Computed values

Task: estimate the optB88-vdW result for a (010)-oriented Ba3Ge4 surface (Immm, No. 71) (7.5 Å film).
Answer: N(E) within ~0.2 eV of EF 0.616 states/eV per atom